* ordered InAs₀.₂₅P₀.₇₅ in P4̄3m: r²SCAN+rVV10 density 4.98 g/cm³, energy above competing phases 4 meV/atom, cohesive energy 3.38 eV/atom